DFT results

* PtAl in P213: DFT (r2SCAN) (remark: not checked against measurements) bulk ballistic G/A along [110] (T = 300 K) 0.196 ×10¹⁵ S/m²